DFT results

formula & symmetry & functional & V_zz(Co) [×10²¹ V/m²] & η_Q(Co) & abs(C_Q) for Co [MHz] & position of the highest-frequency peak in the cobalt NQR spectrum [MHz] \\
\hline
Gd2CoSi2 & C2/m & DFT (r2SCAN) & 4.55 & 0.94 & 46.3 & 8.97 \\